Compound; Symmetry; Case; Theory; Computed bandgap [eV]
Zr4NbGe3; I4/mcm; -; r²SCAN; 0.00
monoclinic AlCdMgLiO4; Pc, #7; -; HSE06; 4.09
orthorhombic La3As2S; Immm, #71; -; r²SCAN; 0.00
SrMg15As8N24; P1; no spin; r2SCANh; 3.90